Calculated properties

crystal & system & theory & remark & result \\
\hline
gas-phase reaction MoOCl4 + HOSiH2OSiH2OH → Mo(OSiH2OSiH2OH)(OH)Cl4 & second reactant: a molecular model of a pair of neighbouring silanols; surface modeled: silica & ωB97X-D3(BJ) & - & H–O distance in the product (broken bond) 3.12 Å; MBO(H···O) for the cleaved bond in the product 0.00; interatomic distance R(Mo-O) of the newly created bond in the product 1.82 Å; Mayer bond order between the newly bonded Mo and O atoms in the product 1.06; interatomic distance R(H-O) of the newly created bond in the product 1.02 Å; Mayer bond order between the newly bonded H and O atoms in the product 0.82 \\
gaseous Ga(OSiH3) & name: (siloxo)gallium & ωB97X-D3(BJ) & - & Hirshfeld atomic charge of Ga 0.34 e; Hirshfeld charge on the siloxo ligand -0.34 e \\
diamond cubic silicon & B$_{\mathrm{Si}}$-Co$_{\mathrm{i}}$ associate, charge 0, spin 1, about C3v symmetry, nucleus: Si with 4 Si at 2.36 to 2.39 Å and 1 Co at 2.79 Å, 2.79 Å from the atom with the most spin, mean of 3 alike & HSE06 & the isotropic part lacks core polarization & ²⁹Si Fermi contact term -11.8 MHz; ²⁹Si anisotropic hyperfine parameter b (with A∥ = a + 2b) -0.86 MHz \\
bare C54-TiSi2(001) versus amorphous SiO2 with 4.1 OH per nm² & initial uptake of tricarbonyl(trimethylenemethane)ruthenium after the inhibitor butanal (100 Pa; a full layer wherever it stays), precursor at 10 Pa & transition-state theory on r2SCAN+rVV10 (no better than guessing on published processes) & this method missed its lab check on sticking probabilities; first steps on ideal surfaces, not a film's selectivity; one patch of a glass that a learned potential made; the limits are for a further step that takes 1 s or no time; the reference surface relaxed to a lower form; the slab has a lower form; this approach missed its lab check on selectivity; uptake on TiSi2(001) is rough & lower limit of log10 of the uptake rate on TiSi$_2$(001) over that on SiO$_2$ at 250 °C -16.4; upper limit of lg(R_TiSi$_2$(001)/R_SiO$_2$) at T = 250 °C -14.9 \\
decomposition of surface-bound SiH$_4$ to surface-bound SiH$_3$ and H on Mo(110) with 2.9 coadsorbed (CH$_3$)$_3$CN per nm² & supercell area of 1.75 nm² & RPBE//rev-vdW-DF2 & - & apparent activation barrier, referenced to the gas-phase reactant -0.93 eV \\
atomic P adsorbed on Si-terminated PtSi(011) (axes b < a < c) & - & RPBE//rev-vdW-DF2 & the same calculation in rev-vdW-DF2 missed its lab check & energy of formation from PH$_3$(g) and H$_2$(g) 0.16 eV \\
bare Co(0001) as against amorphous SiO$_2$ with 4.1 × 10¹⁴ OH/cm² & initial uptake of tricarbonyl(trimethylenemethane)ruthenium after the inhibitor (dimethylamino)trimethylsilane (100 Pa; a layer with a one-molecule gap in each cell wherever it stays), 10 Pa precursor partial pressure & transition-state theory on r2SCAN+rVV10 (no better than guessing on published processes) & this method missed its lab check on sticking probabilities; first steps on ideal surfaces, not a film's selectivity; one patch of a glass that a learned potential made; the limits are for a further step that takes 1 s or no time; the reference surface relaxed to a lower form; the slab has a lower form; this approach missed its lab check on selectivity; uptake on Co(0001) may be too high; uptake on SiO2 is rough & lower bound on the base-10 logarithm of the uptake rate on Co(0001) relative to SiO$_2$ at 250 °C 15.7; upper limit of log10(R_Co(0001)/R_SiO$_2$) for uptake at 250 °C 17.4 \\
gas-phase dissociation Ta(SiMe3)Cl4⁻ → TaCl4⁻ + SiMe3 & - & ωB97M-V//ωB97X-D3(BJ) & not checked against measurements; a ground state's spin is unsure & ΔE$_{diss}$(0 K) 2.51 eV \\